Simulation summary

Calculations on the reaction Ni(CH2CHCH2)(Cp)* → Ni(CH2CHCH2)* + (Cp)* on Ni/Si-terminated NiSi(111) precovered with 4.3 I per nm² (1.16 nm² cell) with harmonic transition-state theory on optB88-vdW//rev-vdW-DF2 (remark: the same calculation in rev-vdW-DF2 missed its lab check on clean surfaces' barriers; the layer rearranges into a higher form than its reference, and a lower one may exist; any barrier to entering the layer is left out; DFT didn't follow the whole path; may be too fast, as any rise to the separated fragments isn't counted) yield a log10 of the reactive sticking probability at 300 °C, assuming no blocking by the layer of -2.4.